Task: estimate the r²SCAN result for Cr2GaNaO8 in C2/m.
Answer: electron effective mass at 20° from the a axis 2.0 m_e, me*[010] 3.6 m_e and electron m* at 20° relative to the a–b plane normal 3.7 m_e